{"compound": "gaseous V(N(CH3)2)3(HCOO)", "method": "ωB97X-D3(BJ)", "dipole moment [D]": 1.71}
{"compound": "gaseous NbH3(NH2NH)Cp", "method": "ωB97X-D3(BJ)", "dipole moment [D]": 3.41}
{"compound": "gaseous RhH(CH2CHCH2)(SiH3)(CO)2", "method": "ωB97X-D3(BJ)", "dipole moment [D]": 2.98}
{"compound": "gaseous In2(hmds)4Cl2", "system": "from the crystal with space group P-1, 2 formula units per primitive cell", "method": "rev-vdW-DF2", "dipole moment [D]": 0.47, "mean In-Cl bond length [Å]": 2.579, "mean In-N bond length [Å]": 2.068}
{"compound": "gaseous Mo(Si(OH)3)2(CO)5", "method": "ωB97X-D3(BJ)", "dipole moment [D]": 0.49}
{"compound": "gaseous Hf(NMe2)3(O2CH)", "system": "name: tris(dimethylamido)(formato)hafnium", "method": "ωB97M-V without VV10//ωB97X-D3(BJ)", "dipole moment [D]": 0.50}
{"compound": "gaseous Si(OMe)3(acac)", "system": "name: (acetylacetonato)trimethoxysilane", "method": "ωB97M-V without VV10//ωB97X-D3(BJ)", "dipole moment [D]": 4.74}
{"compound": "gaseous V(C8H7F3NO2)3 (C8H7F3NO2 has SMILES Cc1nc(C=C([O-])C(F)(F)F)oc1C)", "system": "from the crystal with space group P21/c, 4 formula units per primitive cell", "method": "rev-vdW-DF2", "dipole moment [D]": 8.89, "mean V-O bond length [Å]": 1.955, "mean V-N bond length [Å]": 2.106}
{"compound": "gaseous WCl3F2", "method": "ωB97X-D3(BJ)", "dipole moment [D]": 0.11}
{"compound": "gaseous Ta(OH)3F2", "method": "ωB97X-D3(BJ)", "dipole moment [D]": 1.90}